Relaxed structures from a DFT study of the aqueous oxidation of the Ge-Si bond of Ge(OH)F2-SiH3 (a cluster model of SiGe) by peracetic acid; 3 further explicit waters, multistep oxidation

They can include metastable forms and fragments. Learned potentials proposed many of the starting structures.

The reactants' complex (2 C, 2 F, 1 Ge, 14 H, 7 O and 1 Si atoms, singlet), relaxed in B3LYP-D4 in a continuum of water:
27
pbc="F F F"
O 1.555 -0.057 1.269
Ge 2.366 -0.894 -0.07
F 4.02 -0.963 0.598
F 2.657 0.362 -1.299
Si 1.65 -2.998 -0.965
O -0.128 -0.465 -1.271
O -1.449 -0.944 -1.018
C -1.83 -0.844 0.274
C -3.201 -1.411 0.466
O -1.135 -0.363 1.147
O -0.511 2.005 -1.823
O -0.706 3.229 0.564
O 1.801 2.679 1.49
H 0.571 -0.136 1.187
H 2.666 -3.997 -0.57
H 1.583 -2.828 -2.431
H 0.335 -3.276 -0.355
H -0.289 0.524 -1.512
H -3.805 -0.679 1.022
H -3.683 -1.662 -0.486
H -3.107 -2.318 1.084
H -0.634 2.481 -0.955
H -1.33 2.151 -2.321
H 0.185 3.057 0.965
H -1.332 2.756 1.133
H 1.794 1.693 1.454
H 1.958 2.898 2.421

The products' complex (2 C, 2 F, 1 Ge, 14 H, 7 O and 1 Si atoms, singlet), relaxed in B3LYP-D4 in a continuum of water:
27
pbc="F F F"
O 2.004 -0.94 1.074
Ge 0.676 -1.559 0.029
F 1.022 -2.426 -1.483
F 0.655 -3.174 0.894
Si -2.215 -2.247 1.025
O -1.022 -1.221 0.483
O 0.842 0.096 -0.888
C 0.144 0.685 -1.822
C -0.963 -0.067 -2.505
O 0.412 1.859 -2.117
O 1.5 1.556 1.747
O -1.053 1.353 1.557
O 2.175 2.881 -0.312
H 2.222 -1.575 1.776
H -1.956 -2.681 2.417
H -3.468 -1.459 0.98
H -2.331 -3.429 0.141
H -1.406 1.999 0.925
H -0.61 -1.055 -2.832
H -1.775 -0.234 -1.781
H -1.345 0.504 -3.359
H 1.789 0.608 1.554
H 1.8 2.127 0.931
H -1.139 0.479 1.111
H 0.471 1.526 1.704
H 1.55 2.559 -1.017
H 2.02 3.835 -0.231

An intermediate (2 C, 2 F, 1 Ge, 14 H, 7 O and 1 Si atoms, singlet), relaxed in B3LYP-D4 in a continuum of water:
27
pbc="F F F"
O -0.606 1.653 -0.262
Ge -2.357 0.625 -0.447
F -3.06 1.699 0.926
F -1.805 -0.675 0.786
Si -0.648 -1.29 -3.681
O -0.366 -0.838 -2.053
O 0.744 -1.609 -1.548
C 1.749 -0.815 -1.093
C 2.903 -1.65 -0.64
O 1.683 0.394 -1.092
O 0.602 -0.879 2.032
O 0.363 1.865 2.117
O -2.051 2.254 3.376
H 0.133 1.22 -0.754
H -0.967 -2.732 -3.736
H -1.802 -0.433 -4.012
H 0.556 -0.976 -4.477
H -0.244 1.787 0.692
H 2.61 -2.693 -0.466
H 3.667 -1.618 -1.434
H 3.324 -1.204 0.27
H -0.274 -0.913 1.59
H 0.493 -1.39 2.848
H 0.549 0.903 2.242
H -0.429 2.046 2.679
H -2.257 3.171 3.613
H -2.512 2.099 2.522

An intermediate (2 C, 2 F, 1 Ge, 14 H, 7 O and 1 Si atoms, singlet), relaxed in B3LYP-D4 in a continuum of water:
27
pbc="F F F"
O -0.035 -1.927 -1.396
Ge 0.81 -0.515 -2.448
F -0.811 0.368 -2.757
F 0.623 -1.55 -4
Si 2.109 1.131 0.895
O 0.486 0.914 0.399
O -0.035 2.2 0.011
C -1.384 2.216 0.025
C -1.899 3.552 -0.404
O -2.06 1.257 0.341
O 0.156 -1.98 2.402
O 1.711 -3.023 0.442
O -1.486 -1.335 0.537
H -0.483 -2.571 -1.971
H 2.871 1.776 -0.193
H 2.131 1.955 2.122
H 2.515 -0.265 1.132
H 1.143 -2.673 -0.287
H -2.446 3.415 -1.349
H -2.61 3.907 0.357
H -1.092 4.281 -0.543
H -0.899 -1.562 1.348
H 0.812 -2.413 1.792
H -0.16 -2.683 2.99
H 2.55 -2.546 0.355
H -0.897 -1.582 -0.318
H -1.62 -0.346 0.519

An intermediate (2 C, 2 F, 1 Ge, 14 H, 7 O and 1 Si atoms, singlet), relaxed in B3LYP-D4 in a continuum of water:
27
pbc="F F F"
O 0.319 -1.3 -2.365
Ge 0.536 -0.168 -4.027
F -0.31 1.323 -3.222
F 2.211 0.344 -3.447
Si 0.663 1.672 0.246
O 1.151 0.386 1.407
O 0.204 0.305 2.488
C -0.602 -0.776 2.418
C -1.552 -0.804 3.577
O -0.545 -1.595 1.523
O 2.041 -1.613 -0.388
O 0.181 3.019 -1.29
O -1.909 -1.406 -0.977
H -2.361 -0.548 -0.99
H 0.732 2.851 1.13
H 1.846 1.327 -0.565
H -0.681 1.149 -0.056
H -1.533 -1.473 -0.076
H -1.434 -1.766 4.098
H -2.577 -0.756 3.177
H -1.384 0.026 4.273
H -0.573 -1.314 -1.891
H 1.668 -1.121 0.375
H 2.003 -2.547 -0.13
H 0.009 2.487 -2.11
H 1.03 -1.368 -1.652
H 0.868 3.666 -1.525

The products' complex (2 C, 2 F, 1 Ge, 14 H, 7 O and 1 Si atoms, singlet), relaxed in B3LYP-D4 in a continuum of water:
27
pbc="F F F"
O 1.655 1.938 -1.024
Ge 0.039 2.439 -0.452
F 0.678 3.16 1.094
F -0.535 4.018 -1.002
Si -1.419 1.043 1.953
O -1.119 1.38 0.358
O 1.499 -1.796 0.565
C 0.274 -2.124 0.915
C 0.179 -2.762 2.27
O -0.708 -1.941 0.194
O -0.89 -0.825 -2.25
O 1.878 -0.711 -1.763
O -0.713 1.726 -2.149
H 2.339 2.185 -0.378
H -0.228 0.442 2.597
H -1.815 2.267 2.689
H -2.539 0.075 1.97
H 1.86 0.252 -1.551
H -0.867 -2.825 2.593
H 0.604 -3.777 2.209
H 0.776 -2.196 3
H -0.861 -1.245 -1.35
H -1.66 -1.192 -2.709
H 1.57 -1.384 -0.368
H 1.054 -0.854 -2.267
H -0.24 2.006 -2.952
H -0.811 0.703 -2.193
